Relaxed structures from a DFT study of these cases:
- bis(ethylcyclopentadienyl)ruthenium adsorbed on a full inhibitor layer of diethyl sulfide (bound by Et2S → C2H5S* + C2H5*; 2.2 per nm²) on bare TiN(100)
- the reaction [C2H5S]* + Ru(EtCp)2 → EtCp* + [C2H5S]Ru(EtCp) (Ru(EtCp)2 = bis(ethylcyclopentadienyl)ruthenium) at a full inhibitor layer of diethyl sulfide (bound by Et2S → C2H5S* + C2H5*; 2.2 per nm²) on bare TiN(100)
- bis(ethylcyclopentadienyl)ruthenium adsorbed on a full inhibitor layer of diethyl sulfide (bound by Et2S → C2H5S* + C2H5*; 2.2 per nm²), less one molecule per cell, on bare TiN(100)
- the reaction Ru(EtCp)2 → C14H17Ru* + H* (by C-H scission, on the surface's metal atoms; Ru(EtCp)2 = bis(ethylcyclopentadienyl)ruthenium) at a full inhibitor layer of diethyl sulfide (bound by Et2S → C2H5S* + C2H5*; 2.2 per nm²), less one molecule per cell, on bare TiN(100)
- the reaction [C2H5S]* + Ru(EtCp)2 → EtCp* + [C2H5S]Ru(EtCp) (Ru(EtCp)2 = bis(ethylcyclopentadienyl)ruthenium) at a full inhibitor layer of diethyl sulfide (bound by Et2S → C2H5S* + C2H5*; 2.2 per nm²), less one molecule per cell, on bare TiN(100)

They can include metastable forms and reference structures, such as a clean host or a free molecule. Learned potentials proposed many of the starting structures, and made any amorphous part.

A slab (C30H58N80RuS4Ti80), relaxed in r2SCAN+rVV10 with the first 80 atoms held:
253
Lattice="13.3585 0 0 0 13.3585 0 0 0 30" pbc="T T F"
N 0 0 6
N 6.679 0 6
Ti 4.676 0.668 6
Ti 11.355 0.668 6
N 2.672 1.336 6
N 9.351 1.336 6
Ti 0.668 2.004 6
Ti 7.347 2.004 6
N 5.343 2.672 6
N 12.023 2.672 6
Ti 3.34 3.34 6
Ti 10.019 3.34 6
N 1.336 4.008 6
N 8.015 4.008 6
Ti 6.011 4.676 6
Ti 12.691 4.676 6
N 4.008 5.343 6
N 10.687 5.343 6
Ti 2.004 6.011 6
Ti 8.683 6.011 6
N 0 6.679 6
N 6.679 6.679 6
Ti 4.676 7.347 6
Ti 11.355 7.347 6
N 2.672 8.015 6
N 9.351 8.015 6
Ti 0.668 8.683 6
Ti 7.347 8.683 6
N 5.343 9.351 6
N 12.023 9.351 6
Ti 3.34 10.019 6
Ti 10.019 10.019 6
N 1.336 10.687 6
N 8.015 10.687 6
Ti 6.011 11.355 6
Ti 12.691 11.355 6
N 4.008 12.023 6
N 10.687 12.023 6
Ti 2.004 12.691 6
Ti 8.683 12.691 6
Ti 0 0 8.112
Ti 6.679 0 8.112
N 4.676 0.668 8.112
N 11.355 0.668 8.112
Ti 2.672 1.336 8.112
Ti 9.351 1.336 8.112
N 0.668 2.004 8.112
N 7.347 2.004 8.112
Ti 5.343 2.672 8.112
Ti 12.023 2.672 8.112
N 3.34 3.34 8.112
N 10.019 3.34 8.112
Ti 1.336 4.008 8.112
Ti 8.015 4.008 8.112
N 6.011 4.676 8.112
N 12.691 4.676 8.112
Ti 4.008 5.343 8.112
Ti 10.687 5.343 8.112
N 2.004 6.011 8.112
N 8.683 6.011 8.112
Ti 0 6.679 8.112
Ti 6.679 6.679 8.112
N 4.676 7.347 8.112
N 11.355 7.347 8.112
Ti 2.672 8.015 8.112
Ti 9.351 8.015 8.112
N 0.668 8.683 8.112
N 7.347 8.683 8.112
Ti 5.343 9.351 8.112
Ti 12.023 9.351 8.112
N 3.34 10.019 8.112
N 10.019 10.019 8.112
Ti 1.336 10.687 8.112
Ti 8.015 10.687 8.112
N 6.011 11.355 8.112
N 12.691 11.355 8.112
Ti 4.008 12.023 8.112
Ti 10.687 12.023 8.112
N 2.004 12.691 8.112
N 8.683 12.691 8.112
Ti 4.701 0.639 10.236
Ti 11.353 0.672 10.216
N 2.679 1.33 10.238
N 9.34 1.334 10.248
Ti 0.646 1.992 10.201
Ti 7.315 1.981 10.227
Ti 3.365 3.344 10.21
Ti 10.05 3.353 10.234
N 1.333 4.016 10.24
N 8.021 4.002 10.241
Ti 5.999 4.685 10.215
Ti 12.644 4.671 10.225
N 10.693 5.349 10.245
Ti 2.038 6.04 10.23
Ti 8.731 6.01 10.229
N 0.004 6.673 10.246
Ti 4.641 7.338 10.24
Ti 11.356 7.354 10.247
N 2.672 8.021 10.245
N 9.352 8.018 10.248
Ti 0.683 8.678 10.229
Ti 7.352 8.708 10.225
Ti 3.34 10.012 10.239
Ti 10.018 10.01 10.215
N 1.336 10.685 10.249
Ti 12.693 11.349 10.22
Ti 6.003 11.385 10.246
N 4.005 12.017 10.25
N 10.677 12.023 10.246
Ti 2.021 12.675 10.228
Ti 8.633 12.67 10.229
N 6.676 0.001 10.254
N 5.341 2.671 10.272
N 12.022 2.663 10.265
N 4.01 5.341 10.266
N 6.687 6.686 10.251
N 12.027 9.349 10.257
N 5.343 9.353 10.253
N 8.006 10.685 10.266
N 0 13.355 10.261
Ti 2.676 1.317 12.225
Ti 9.335 1.327 12.244
N 0.72 2.029 12.235
N 3.28 3.306 12.244
Ti 1.338 4.004 12.209
Ti 8.038 4.008 12.22
Ti 13.354 6.681 12.241
Ti 5.339 9.336 12.245
Ti 10.692 12.008 12.237
N 11.291 0.632 12.272
N 7.343 2.038 12.328
N 6.071 4.698 12.264
N 12.706 4.657 12.34
Ti 6.7 6.677 12.253
Ti 9.361 8.029 12.263
N 0.668 8.668 12.294
N 7.324 8.664 12.302
N 3.34 10.014 12.345
N 10.03 10.017 12.269
Ti 1.317 10.693 12.257
N 12.697 11.393 12.3
N 1.982 12.697 12.335
N 8.678 12.684 12.324
Ti 13.343 0.038 12.365
N 4.667 0.672 12.367
Ti 12.035 2.627 12.368
Ti 5.327 2.729 12.368
N 10.023 3.32 12.391
Ti 4.023 5.325 12.381
N 2.005 5.996 12.384
N 8.701 6.011 12.357
N 4.677 7.341 12.397
N 11.374 7.367 12.379
N 6.008 11.349 12.409
Ti 6.662 0.017 12.519
Ti 10.695 5.32 12.525
Ti 12.033 9.372 12.471
Ti 8.029 10.676 12.465
Ti 3.993 12.009 12.542
Ti 2.664 8.002 12.553
S 12.938 1.407 14.531
S 4.729 4.129 14.54
H 7.131 5.825 14.527
C 6.887 0.38 14.635
H 8.787 1.471 14.554
H 2.408 0.512 14.72
C 10.85 5.415 14.669
H 7.611 7.553 14.718
C 2.375 8.225 14.665
S 12.289 10.105 14.73
C 3.65 12.081 14.661
H 2.642 2.943 14.769
H 12.962 5.987 14.822
H 1.857 9.184 14.804
S 8.568 10.225 14.778
H 6.25 1.243 14.867
H 10.397 6.381 14.926
H 2.838 11.373 14.876
H 1.649 7.463 14.982
H 8.924 13.104 15.003
H 11.125 13.25 14.957
C 8.304 0.637 15.109
H 4.13 0.8 15.072
H 10.19 4.638 15.081
H 6.237 10.721 15.118
C 3.305 0.098 15.207
H 12.648 4.296 15.178
C 7.086 6.709 15.177
H 4.378 8.887 15.2
H 4.537 11.685 15.169
H 6.461 12.879 15.164
H 2.117 5.347 15.327
C 12.235 5.303 15.292
H 6.035 6.963 15.307
C 3.275 3.523 15.452
H 4.077 7.171 15.493
C 3.622 8.163 15.531
C 11.659 0.625 15.568
H 12.265 7.859 15.589
C 6.992 10.201 15.708
H 6.675 9.161 15.807
H 10.945 1.401 15.852
C 11.873 8.809 15.949
H 8.104 3.458 16.005
H 10.783 8.738 15.987
C 2.483 4.652 16.086
H 8.374 0.96 16.158
H 3.646 2.831 16.211
H 3.057 0.091 16.277
H 12.252 5.547 16.362
H 8.805 6.174 16.36
C 7.738 6.347 16.514
H 12.948 12.519 16.488
H 1.622 4.252 16.628
H 3.418 8.39 16.586
C 7.382 3.776 16.746
H 3.102 5.217 16.785
C 12.258 13.309 16.788
H 7.438 11.878 17.001
C 7.116 5.133 17.12
C 7.135 10.834 17.082
H 10.802 3.892 17.229
H 7.65 7.192 17.204
C 12.453 9.147 17.311
H 0.181 9.231 17.26
H 12.795 0.668 17.41
H 11.465 12.854 17.389
H 6.492 1.843 17.452
C 6.533 2.92 17.513
H 6.183 10.79 17.618
H 12.056 10.094 17.681
H 7.888 10.309 17.673
H 10.732 2.242 17.825
H 13.083 3.073 17.783
H 12.203 8.365 18.035
C 10.948 3.274 18.119
C 6.087 5.106 18.115
C 5.734 3.745 18.364
C 12.402 3.384 18.58
H 5.661 5.974 18.596
Ru 7.853 4.048 18.84
H 12.647 4.414 18.85
H 4.996 3.401 19.073
H 10.057 5.915 19.141
C 9.967 3.676 19.171
H 12.586 2.757 19.454
C 9.647 5.014 19.576
H 9.235 1.713 19.946
C 9.207 2.791 20.001
C 8.691 4.949 20.638
C 8.418 3.571 20.9
H 8.256 5.792 21.153
H 7.74 3.19 21.647

A slab (C16H40N80S4Ti80), relaxed in r2SCAN+rVV10 with the first 80 atoms held:
220
Lattice="13.3585 0 0 0 13.3585 0 0 0 25" pbc="T T F"
N 0 0 6
N 6.679 0 6
Ti 4.676 0.668 6
Ti 11.355 0.668 6
N 2.672 1.336 6
N 9.351 1.336 6
Ti 0.668 2.004 6
Ti 7.347 2.004 6
N 5.343 2.672 6
N 12.023 2.672 6
Ti 3.34 3.34 6
Ti 10.019 3.34 6
N 1.336 4.008 6
N 8.015 4.008 6
Ti 6.011 4.676 6
Ti 12.691 4.676 6
N 4.008 5.343 6
N 10.687 5.343 6
Ti 2.004 6.011 6
Ti 8.683 6.011 6
N 0 6.679 6
N 6.679 6.679 6
Ti 4.676 7.347 6
Ti 11.355 7.347 6
N 2.672 8.015 6
N 9.351 8.015 6
Ti 0.668 8.683 6
Ti 7.347 8.683 6
N 5.343 9.351 6
N 12.023 9.351 6
Ti 3.34 10.019 6
Ti 10.019 10.019 6
N 1.336 10.687 6
N 8.015 10.687 6
Ti 6.011 11.355 6
Ti 12.691 11.355 6
N 4.008 12.023 6
N 10.687 12.023 6
Ti 2.004 12.691 6
Ti 8.683 12.691 6
Ti 0 0 8.112
Ti 6.679 0 8.112
N 4.676 0.668 8.112
N 11.355 0.668 8.112
Ti 2.672 1.336 8.112
Ti 9.351 1.336 8.112
N 0.668 2.004 8.112
N 7.347 2.004 8.112
Ti 5.343 2.672 8.112
Ti 12.023 2.672 8.112
N 3.34 3.34 8.112
N 10.019 3.34 8.112
Ti 1.336 4.008 8.112
Ti 8.015 4.008 8.112
N 6.011 4.676 8.112
N 12.691 4.676 8.112
Ti 4.008 5.343 8.112
Ti 10.687 5.343 8.112
N 2.004 6.011 8.112
N 8.683 6.011 8.112
Ti 0 6.679 8.112
Ti 6.679 6.679 8.112
N 4.676 7.347 8.112
N 11.355 7.347 8.112
Ti 2.672 8.015 8.112
Ti 9.351 8.015 8.112
N 0.668 8.683 8.112
N 7.347 8.683 8.112
Ti 5.343 9.351 8.112
Ti 12.023 9.351 8.112
N 3.34 10.019 8.112
N 10.019 10.019 8.112
Ti 1.336 10.687 8.112
Ti 8.015 10.687 8.112
N 6.011 11.355 8.112
N 12.691 11.355 8.112
Ti 4.008 12.023 8.112
Ti 10.687 12.023 8.112
N 2.004 12.691 8.112
N 8.683 12.691 8.112
N 6.679 0.003 10.25
Ti 4.701 0.642 10.232
Ti 11.354 0.673 10.22
N 2.677 1.333 10.239
N 9.341 1.331 10.249
Ti 0.641 1.994 10.203
Ti 7.319 1.982 10.23
Ti 3.363 3.345 10.21
Ti 10.051 3.355 10.237
N 1.331 4.017 10.243
N 8.023 4.002 10.243
Ti 6.004 4.672 10.209
Ti 12.647 4.678 10.234
N 10.693 5.351 10.249
Ti 2.034 6.039 10.227
Ti 8.737 6.006 10.224
N 6.688 6.685 10.244
Ti 4.636 7.339 10.224
N 2.672 8.021 10.241
Ti 0.687 8.678 10.236
Ti 7.358 8.721 10.218
N 5.345 9.354 10.25
Ti 3.341 10.015 10.237
Ti 10.027 10.009 10.214
N 1.336 10.685 10.249
Ti 5.992 11.393 10.234
Ti 12.693 11.351 10.228
N 4.001 12.019 10.243
N 10.676 12.024 10.249
Ti 2.02 12.677 10.228
Ti 8.636 12.66 10.241
N 5.342 2.668 10.269
N 12.022 2.667 10.268
N 4.013 5.339 10.264
N 0.006 6.676 10.252
Ti 11.359 7.354 10.252
N 9.353 8.017 10.251
N 12.031 9.348 10.259
N 8.007 10.688 10.262
N 0 13.356 10.265
Ti 2.675 1.325 12.218
Ti 9.333 1.319 12.244
N 0.719 2.031 12.24
Ti 1.337 4.009 12.215
Ti 8.043 4.014 12.238
Ti 6.688 6.681 12.215
Ti 5.344 9.346 12.241
Ti 10.69 11.998 12.247
N 11.294 0.632 12.272
N 7.343 2.031 12.335
N 3.285 3.31 12.253
N 6.075 4.703 12.258
N 8.681 6.021 12.345
Ti 0.007 6.694 12.259
Ti 9.354 8.033 12.268
N 0.683 8.678 12.326
N 7.328 8.659 12.297
N 3.342 10.004 12.339
N 10.024 10.019 12.253
Ti 1.326 10.688 12.254
N 5.99 11.359 12.344
N 12.703 11.391 12.317
N 1.99 12.698 12.35
Ti 13.335 0.04 12.369
N 4.656 0.672 12.373
Ti 12.032 2.638 12.377
Ti 5.337 2.724 12.367
N 10.027 3.32 12.367
N 12.703 4.669 12.381
Ti 4.032 5.303 12.369
N 2.013 5.993 12.354
N 4.695 7.339 12.366
N 11.369 7.364 12.395
N 8.678 12.674 12.384
Ti 6.656 0.017 12.519
Ti 10.699 5.338 12.534
Ti 2.7 7.992 12.536
Ti 12.027 9.374 12.454
Ti 8.014 10.669 12.459
Ti 3.989 12.012 12.56
S 12.908 1.443 14.539
C 6.802 0.238 14.642
H 8.895 0.908 14.639
S 4.803 4.069 14.553
C 10.468 5.338 14.666
H 0.752 6.726 14.736
C 2.65 7.822 14.663
S 8.004 9.917 14.749
S 12.1 10.065 14.748
C 3.762 11.897 14.676
H 2.92 2.586 14.76
H 8.432 4.539 14.756
H 1.926 4.87 14.93
H 10.217 6.369 14.939
H 3.358 7.024 14.917
H 3.11 11.041 14.891
H 2.213 0.022 15.05
H 11.016 0.024 14.979
H 5.852 0.631 15.014
H 4.759 11.626 15.05
H 6.868 12.557 14.98
H 7.71 2.151 15.069
H 9.704 3.344 15.061
H 11.452 5.122 15.105
H 3.066 8.748 15.083
H 3.862 0.652 15.154
C 7.939 1.09 15.17
C 9.423 4.386 15.224
H 0.644 8.438 15.167
C 1.276 7.555 15.251
C 3.37 3.339 15.415
H 8.874 12.081 15.363
C 3.234 13.143 15.369
H 11.899 7.796 15.538
C 11.625 0.692 15.598
H 10.377 8.671 15.68
C 2.324 4.358 15.812
C 11.456 8.745 15.843
C 8.838 11.113 15.86
H 10.978 1.494 15.959
H 9.868 10.78 15.981
H 8.178 0.907 16.227
H 3.759 2.807 16.286
H 1.491 3.871 16.326
H 9.243 4.514 16.299
H 1.301 7.256 16.307
H 12.883 12.48 16.39
H 2.742 5.129 16.461
H 3.203 13.043 16.461
C 12.241 13.283 16.755
H 7.111 11.582 17.083
C 8.131 11.211 17.2
C 11.775 9.044 17.297
H 12.833 0.586 17.389
H 11.454 12.832 17.366
H 12.853 9.111 17.453
H 11.333 9.992 17.611
H 8.08 10.235 17.685
H 11.381 8.254 17.941
H 8.67 11.895 17.862

A slab (C30H58N80RuS4Ti80), relaxed in r2SCAN+rVV10 with the first 80 atoms held:
253
Lattice="13.3585 0 0 0 13.3585 0 0 0 30" pbc="T T F"
N 0 0 6
N 6.679 0 6
Ti 4.676 0.668 6
Ti 11.355 0.668 6
N 2.672 1.336 6
N 9.351 1.336 6
Ti 0.668 2.004 6
Ti 7.347 2.004 6
N 5.343 2.672 6
N 12.023 2.672 6
Ti 3.34 3.34 6
Ti 10.019 3.34 6
N 1.336 4.008 6
N 8.015 4.008 6
Ti 6.011 4.676 6
Ti 12.691 4.676 6
N 4.008 5.343 6
N 10.687 5.343 6
Ti 2.004 6.011 6
Ti 8.683 6.011 6
N 0 6.679 6
N 6.679 6.679 6
Ti 4.676 7.347 6
Ti 11.355 7.347 6
N 2.672 8.015 6
N 9.351 8.015 6
Ti 0.668 8.683 6
Ti 7.347 8.683 6
N 5.343 9.351 6
N 12.023 9.351 6
Ti 3.34 10.019 6
Ti 10.019 10.019 6
N 1.336 10.687 6
N 8.015 10.687 6
Ti 6.011 11.355 6
Ti 12.691 11.355 6
N 4.008 12.023 6
N 10.687 12.023 6
Ti 2.004 12.691 6
Ti 8.683 12.691 6
Ti 0 0 8.112
Ti 6.679 0 8.112
N 4.676 0.668 8.112
N 11.355 0.668 8.112
Ti 2.672 1.336 8.112
Ti 9.351 1.336 8.112
N 0.668 2.004 8.112
N 7.347 2.004 8.112
Ti 5.343 2.672 8.112
Ti 12.023 2.672 8.112
N 3.34 3.34 8.112
N 10.019 3.34 8.112
Ti 1.336 4.008 8.112
Ti 8.015 4.008 8.112
N 6.011 4.676 8.112
N 12.691 4.676 8.112
Ti 4.008 5.343 8.112
Ti 10.687 5.343 8.112
N 2.004 6.011 8.112
N 8.683 6.011 8.112
Ti 0 6.679 8.112
Ti 6.679 6.679 8.112
N 4.676 7.347 8.112
N 11.355 7.347 8.112
Ti 2.672 8.015 8.112
Ti 9.351 8.015 8.112
N 0.668 8.683 8.112
N 7.347 8.683 8.112
Ti 5.343 9.351 8.112
Ti 12.023 9.351 8.112
N 3.34 10.019 8.112
N 10.019 10.019 8.112
Ti 1.336 10.687 8.112
Ti 8.015 10.687 8.112
N 6.011 11.355 8.112
N 12.691 11.355 8.112
Ti 4.008 12.023 8.112
Ti 10.687 12.023 8.112
N 2.004 12.691 8.112
N 8.683 12.691 8.112
Ti 4.694 0.629 10.23
Ti 11.354 0.666 10.224
N 2.677 1.33 10.235
N 9.343 1.34 10.247
Ti 0.644 1.986 10.204
Ti 7.315 1.987 10.225
Ti 3.361 3.334 10.211
Ti 10.046 3.364 10.239
N 1.331 4.012 10.236
N 8.022 4.005 10.235
Ti 6.02 4.704 10.211
Ti 12.652 4.675 10.237
N 4.008 5.342 10.239
N 10.69 5.351 10.246
Ti 2.019 6.046 10.218
Ti 8.709 6.017 10.227
N 0 6.675 10.245
Ti 4.665 7.343 10.233
N 2.675 8.019 10.24
Ti 0.676 8.681 10.231
Ti 7.343 8.684 10.239
Ti 3.344 10.014 10.241
Ti 10.015 10.015 10.219
Ti 6.01 11.38 10.246
Ti 12.692 11.351 10.23
Ti 2.021 12.678 10.232
Ti 8.637 12.676 10.227
N 6.676 0.004 10.251
N 5.341 2.671 10.259
N 12.021 2.665 10.271
N 6.687 6.686 10.251
Ti 11.36 7.349 10.25
N 9.353 8.019 10.253
N 12.024 9.35 10.26
N 5.346 9.356 10.255
N 1.337 10.685 10.251
N 8.007 10.684 10.272
N 4.006 12.012 10.251
N 10.676 12.023 10.255
N 0.001 13.352 10.26
Ti 2.674 1.328 12.219
Ti 9.335 1.341 12.244
Ti 1.338 4.006 12.208
Ti 8.026 4.025 12.225
N 11.294 0.64 12.289
N 0.713 2.03 12.253
N 7.342 2.046 12.304
Ti 12.036 2.622 12.348
Ti 5.325 2.71 12.321
N 3.31 3.33 12.284
N 6.029 4.673 12.268
Ti 4.008 5.315 12.263
N 2.008 5.988 12.317
N 8.696 6.017 12.332
Ti 0.008 6.688 12.257
N 4.67 7.347 12.335
Ti 9.35 8.023 12.26
N 0.684 8.673 12.304
N 7.339 8.672 12.347
Ti 5.352 9.334 12.257
N 3.336 9.993 12.345
N 10.023 10.009 12.275
Ti 1.324 10.682 12.257
N 12.701 11.384 12.319
Ti 10.685 12.011 12.259
N 8.671 12.708 12.3
Ti 13.352 0.023 12.386
N 4.658 0.667 12.377
N 10.019 3.332 12.389
N 12.707 4.663 12.373
Ti 6.702 6.675 12.416
N 11.368 7.367 12.378
N 6.02 11.354 12.389
N 1.997 12.692 12.361
Ti 6.663 0.029 12.494
Ti 10.704 5.327 12.536
Ti 2.681 7.997 12.514
Ti 12.017 9.371 12.475
Ti 8.015 10.712 12.481
Ti 3.994 12.014 12.54
H 5.465 6.075 14.294
H 8.651 1.767 14.489
H 0.756 6.358 14.531
C 6.909 0.457 14.589
S 13.056 1.159 14.598
H 2.722 2.312 14.57
H 7.618 4.248 14.593
C 6.498 6.261 14.612
C 2.48 7.706 14.643
C 10.788 5.453 14.675
C 3.876 11.782 14.674
H 9.027 0.046 14.825
H 6.209 1.265 14.829
H 1.844 4.638 14.813
H 4.965 8.409 14.837
S 12.251 10.016 14.766
S 8.777 10.557 14.783
S 4.651 3.712 14.877
H 11.725 5.989 14.87
H 0.376 8.063 14.89
H 3.161 10.975 14.879
C 8.31 0.851 15.012
H 9.976 6.126 14.983
H 3.241 6.978 14.958
H 4.864 11.399 14.962
H 11.081 13.198 14.966
C 1.092 7.263 15.07
H 2.726 8.656 15.136
H 6.568 12.923 15.122
H 2.506 0.008 15.242
H 11.602 3.51 15.205
C 7.22 5.09 15.158
H 6.436 9.298 15.214
H 4.211 0.478 15.274
H 9.853 3.594 15.328
C 3.066 2.957 15.384
C 10.773 4.168 15.483
C 3.517 13.019 15.48
C 11.915 0.154 15.603
C 5.753 8.526 15.593
C 2.016 4 15.687
C 6.513 7.245 15.677
H 11.832 7.825 15.717
H 12.45 12.6 15.87
H 1.069 3.53 15.967
C 11.593 8.847 16.006
H 10.507 8.953 15.989
H 8.408 1.12 16.072
H 1.012 6.984 16.13
H 3.246 2.296 16.228
H 6.828 11.001 16.19
C 7.907 11.131 16.289
C 7.74 5.449 16.417
H 8.099 12.196 16.405
H 2.343 4.673 16.485
H 10.818 1.752 16.577
H 10.868 4.342 16.565
H 3.538 12.84 16.566
C 7.254 6.771 16.735
C 11.405 0.872 16.839
Ru 5.961 4.067 16.797
H 4.567 9.903 16.778
H 8.582 4.97 16.896
C 5.115 8.968 16.906
H 5.505 1.308 17.282
H 4.415 8.208 17.261
H 10.771 0.198 17.423
H 13.246 9.051 17.39
C 12.161 9.168 17.378
H 8.318 9.303 17.374
H 12.234 1.194 17.472
C 8.443 10.379 17.495
H 9.508 10.576 17.628
H 7.445 7.281 17.67
H 5.869 9.121 17.681
H 11.936 10.199 17.662
C 5.691 2.239 17.799
H 7.942 2.306 17.896
C 6.995 2.773 18.12
H 11.732 8.503 18.133
H 3.64 3.059 18.223
C 4.712 3.154 18.294
H 7.919 10.694 18.403
C 6.802 4.003 18.814
C 5.399 4.281 18.861
H 3.84 5.714 18.915
H 7.576 4.669 19.162
H 5.417 6.342 19.355
C 4.754 5.481 19.468
C 4.426 5.256 20.947
H 3.746 4.412 21.071
H 3.953 6.141 21.375
H 5.331 5.043 21.518

A slab (C21H44N80S3Ti80), relaxed in r2SCAN+rVV10 with the first 80 atoms held:
228
Lattice="13.3585 0 0 0 13.3585 0 0 0 30" pbc="T T F"
N 0 0 6
N 6.679 0 6
Ti 4.676 0.668 6
Ti 11.355 0.668 6
N 2.672 1.336 6
N 9.351 1.336 6
Ti 0.668 2.004 6
Ti 7.347 2.004 6
N 5.343 2.672 6
N 12.023 2.672 6
Ti 3.34 3.34 6
Ti 10.019 3.34 6
N 1.336 4.008 6
N 8.015 4.008 6
Ti 6.011 4.676 6
Ti 12.691 4.676 6
N 4.008 5.343 6
N 10.687 5.343 6
Ti 2.004 6.011 6
Ti 8.683 6.011 6
N 0 6.679 6
N 6.679 6.679 6
Ti 4.676 7.347 6
Ti 11.355 7.347 6
N 2.672 8.015 6
N 9.351 8.015 6
Ti 0.668 8.683 6
Ti 7.347 8.683 6
N 5.343 9.351 6
N 12.023 9.351 6
Ti 3.34 10.019 6
Ti 10.019 10.019 6
N 1.336 10.687 6
N 8.015 10.687 6
Ti 6.011 11.355 6
Ti 12.691 11.355 6
N 4.008 12.023 6
N 10.687 12.023 6
Ti 2.004 12.691 6
Ti 8.683 12.691 6
Ti 0 0 8.112
Ti 6.679 0 8.112
N 4.676 0.668 8.112
N 11.355 0.668 8.112
Ti 2.672 1.336 8.112
Ti 9.351 1.336 8.112
N 0.668 2.004 8.112
N 7.347 2.004 8.112
Ti 5.343 2.672 8.112
Ti 12.023 2.672 8.112
N 3.34 3.34 8.112
N 10.019 3.34 8.112
Ti 1.336 4.008 8.112
Ti 8.015 4.008 8.112
N 6.011 4.676 8.112
N 12.691 4.676 8.112
Ti 4.008 5.343 8.112
Ti 10.687 5.343 8.112
N 2.004 6.011 8.112
N 8.683 6.011 8.112
Ti 0 6.679 8.112
Ti 6.679 6.679 8.112
N 4.676 7.347 8.112
N 11.355 7.347 8.112
Ti 2.672 8.015 8.112
Ti 9.351 8.015 8.112
N 0.668 8.683 8.112
N 7.347 8.683 8.112
Ti 5.343 9.351 8.112
Ti 12.023 9.351 8.112
N 3.34 10.019 8.112
N 10.019 10.019 8.112
Ti 1.336 10.687 8.112
Ti 8.015 10.687 8.112
N 6.011 11.355 8.112
N 12.691 11.355 8.112
Ti 4.008 12.023 8.112
Ti 10.687 12.023 8.112
N 2.004 12.691 8.112
N 8.683 12.691 8.112
Ti 4.693 0.613 10.217
Ti 11.353 0.667 10.22
N 2.679 1.332 10.241
N 9.348 1.342 10.244
Ti 0.65 1.989 10.207
Ti 7.331 1.981 10.209
N 5.345 2.675 10.238
Ti 3.349 3.334 10.228
Ti 10.05 3.373 10.24
N 1.337 4.014 10.241
N 8.022 4.006 10.235
Ti 6.033 4.741 10.214
Ti 12.664 4.669 10.238
N 4.009 5.346 10.233
Ti 8.682 6.024 10.248
Ti 2.019 6.056 10.216
N -0.001 6.675 10.24
N 6.684 6.686 10.227
N 2.679 8.023 10.244
Ti 0.669 8.684 10.223
Ti 3.349 10.008 10.245
Ti 10.007 10.01 10.225
N 1.338 10.687 10.25
Ti 12.686 11.349 10.232
Ti 2.018 12.686 10.233
Ti 8.641 12.676 10.226
N 6.678 13.357 10.247
N 12.022 2.665 10.272
N 10.686 5.35 10.253
Ti 4.694 7.348 10.251
Ti 11.355 7.338 10.255
N 9.349 8.015 10.256
Ti 7.328 8.652 10.269
N 12.019 9.346 10.259
N 5.347 9.357 10.258
N 8.005 10.675 10.282
Ti 6.019 11.367 10.253
N 4.007 12.008 10.251
N 10.675 12.019 10.254
N -0.001 13.354 10.258
Ti 2.679 1.336 12.239
Ti 9.333 1.344 12.238
Ti 5.335 2.669 12.209
Ti 1.357 4.007 12.219
Ti 8.017 4.041 12.216
Ti 4.027 5.358 12.225
Ti 0.01 6.679 12.246
N 11.291 0.639 12.274
N 4.674 0.673 12.334
N 0.722 2.033 12.252
N 7.342 2.048 12.282
N 6.016 4.672 12.296
N 2.017 5.999 12.326
N 8.676 6.01 12.338
N 4.673 7.339 12.333
Ti 9.313 8 12.26
N 7.333 8.65 12.344
N 0.675 8.672 12.275
Ti 5.366 9.304 12.278
N 10.026 10.001 12.278
Ti 1.315 10.697 12.251
N 12.696 11.383 12.326
Ti 10.688 12.012 12.259
N 1.987 12.695 12.337
N 8.668 12.71 12.305
Ti 13.351 0.028 12.375
Ti 12.04 2.62 12.356
N 3.354 3.342 12.394
N 10.017 3.334 12.393
N 12.716 4.658 12.367
N 11.361 7.358 12.38
N 3.331 10.008 12.359
N 6.021 11.353 12.406
Ti 6.672 0.023 12.487
Ti 10.725 5.318 12.535
Ti 2.644 8.018 12.505
Ti 12.018 9.352 12.482
Ti 8.027 10.73 12.474
Ti 4.002 12.015 12.517
Ti 6.657 6.607 12.98
H 8.611 1.84 14.485
H 0.217 7.175 14.508
H 4.619 9.062 14.52
C 6.864 0.533 14.585
S 12.993 1.197 14.57
C 2.24 7.967 14.632
C 10.9 5.436 14.68
C 3.779 12.139 14.65
H 2.328 0.393 14.812
H 6.152 1.344 14.798
H 11.922 5.799 14.835
S 12.36 9.92 14.771
S 8.86 10.614 14.772
H 8.973 0.133 14.87
H 4.023 0.921 14.95
H 1.447 5.949 14.915
H 1.917 8.988 14.881
H 6.265 9.669 14.858
H 3.075 11.349 14.946
H 11.001 13.245 14.863
C 8.256 0.944 15.028
H 6.069 4.226 15.03
H 4.296 6.227 14.973
C 5.372 6.334 14.994
H 10.256 6.257 15.02
C 6.085 7.568 15.025
C 6.304 5.28 15.053
H 8.515 5.279 15.108
C 7.593 5.832 15.085
C 1.156 6.993 15.063
C 7.468 7.242 15.075
H 8.266 7.973 15.127
H 4.755 11.862 15.069
C 3.318 0.123 15.201
H 3.139 7.787 15.222
C 5.509 8.938 15.16
H 6.515 13.029 15.16
H 11.473 3.437 15.276
H 9.746 3.687 15.347
C 11.839 0.151 15.517
C 10.709 4.18 15.52
H 12.366 12.576 15.726
H 11.933 7.75 15.768
C 11.689 8.779 16.026
H 10.602 8.888 15.993
H 8.33 1.232 16.085
H 0.855 7.102 16.112
H 6.891 11.084 16.144
H 3.21 0.135 16.293
C 7.97 11.157 16.279
H 8.202 12.208 16.446
H 10.765 1.697 16.599
H 10.784 4.371 16.598
C 5.055 9.222 16.598
H 4.63 10.223 16.681
C 11.34 0.793 16.798
H 4.295 8.504 16.907
H 10.695 0.091 17.335
H 5.898 9.137 17.285
H 8.236 9.268 17.319
H 13.316 9.04 17.431
C 12.229 9.137 17.4
H 12.173 1.058 17.451
C 8.43 10.332 17.47
H 9.503 10.452 17.628
H 11.983 10.17 17.657
H 11.8 8.481 18.163
H 7.912 10.65 18.379
